{"compound": "defect chalcopyrite cadmium indium telluride", "space_group": "I-4", "system": "uniaxially strained by +1.6% along [001]", "method": "DFT-PBEsol", "harmonic mean of the directional hole effective masses [mₑ]": 0.167, "E(ε) − E(0) [meV atom⁻¹]": 0.654, "uniaxial normal stress (compression negative) [GPa]": 0.391}
{"compound": "AlGaBi2", "space_group": "P4/mmm", "method": "PET-OMAD-S (machine-learned potential)", "minimum optical phonon frequency ω_min at the Γ point (imaginary modes negative) [cm-1]": -51.87}